HSE06 run on near-interfacial Pt_Si defect with H incorporated in Si4O5N2-on-Si(001), at a depth of 3.4 Å in the Si from interface 1 (remark: one site in one model) finished: net spin moment (charge state -1) = 0.00 μB
harmonic transition-state theory on optB88-vdW//rev-vdW-DF2 run on reaction Ni(CH2CHCH2)(Cp)* → Ni(Cp)* + CH2CHCH2* on Ni/Si-terminated NiSi(111) precovered with 1.9 (Cp) per nm², surface cell area 1.54 nm² (remark: the same calculation in rev-vdW-DF2 missed its lab check on clean surfaces' barriers; DFT didn't follow the whole path; may be too fast, as any rise to the separated fragments isn't counted) finished: log10 of the forward rate constant in s⁻¹ (200 °C) = 11.9, log10 of the forward rate constant in s⁻¹ (300 °C) = 12.1, log10 of the forward rate constant in s⁻¹ (400 °C) = 12.3, log10 of the reaction probability per collision from the gas (300 °C, if the layer doesn't block it) = 0.0
r2SCAN molecular dynamics run on chlorinated α-Al2O3(0001), with 5.1 terminal Cl and 5.1 bridging OH per nm², recoil ejection of OH from the surface, single 10.66 eV recoil event, entire OH fragment knocked perpendicularly away from the surface, initially held by 3 O–Al bonds with its O atom 2.63 Å lower than the highest atom, lateral cell area 1.37 nm², 0 K finished: largest displacement in the slab (as the OH comes clear) = 1.45 Å
r2SCAN + T-matrix and Boltzmann transport run on monoclinic zirconia [No. 14], As_O, 3-fold O site, q = +5, relaxed to an off-site As_i–V_O-like geometry, no phonon–carrier scattering, defect density 1e20 cm⁻³, isotropic average (remark: this method missed its lab check on dopants that give free carriers; the defect's scattering is probably a little low; the host's anharmonic force constants fit less well than usual) finished: reduction of the lattice thermal conductivity at 300 K = 34 %, added thermal resistivity at 300 K = 49 m K/kW
r2SCAN run on non-crystalline In-Ga oxide of metal composition In:Ga = 1:2, Ga atom (bonded to 4 O; to 5 O without the defect; 3.72 Å from the defect) at an O vacancy with one H 3.4 Å away (charge +1; as H on metal; the missing O was bonded to 1 In and 3 Ga; the metals nearest to the vacant site are Ga at 1.8 Å, Ga at 2.0 Å, Ga at 2.2 Å, In at 2.7 Å and Ga at 3.3 Å) (remark: not checked against measurements; a learned potential made the glass; without the cell's charged background, about 0.2 eV higher per unit of positive charge; with the core hole its sign may differ) finished: initial-state Ga 1s binding-energy shift (relative to its element's mean in the defect-free film) = -0.37 eV, initial-state Ga 1s binding-energy shift (relative to the same atom without the defect) = -0.09 eV
r2SCAN run on GeTe [R3m], polar rhombohedral structure, in compression along [0001], other stresses relaxed (remark: past the first instability in r2SCAN) finished: shortest Ge-Te distance (among the unstrained crystal's neighbours, at the highest stress) = 2.97 Å, longest Ge-Te distance (among the unstrained crystal's neighbours, at the highest stress) = 2.98 Å
RPBE run on adsorbed Al monomer on Pt(111) stretched biaxially by 1.5% (remark: not checked against measurements) finished: hopping diffusion barrier in the easiest direction = 0.231 eV
transition-state theory on r2SCAN+rVV10 with RPBE's prefactor run on lone Nb ad-atom on Ni(100) (remark: this method missed its lab check on barriers) finished: rate per path of hopping in the easiest direction (25 °C) = 0.0043 s⁻¹, rate per path of hopping in the easiest direction (100 °C) = 4.1 s⁻¹, rate per path of hopping in the easiest direction (250 °C) = 10000 s⁻¹, rate per path of hopping in the easiest direction (400 °C) = 790000 s⁻¹